Computed values

Si at a Σ = 11 (113)[11̄0] symmetric tilt GB in body-centred cubic Mo, solute on the roomiest Mo site, 0.99 nm² of boundary per solute atom | r²SCAN (remark: this method missed its lab check) | segregation energy from a substitutional site in bulk Mo (negative if bound) 0.46 eV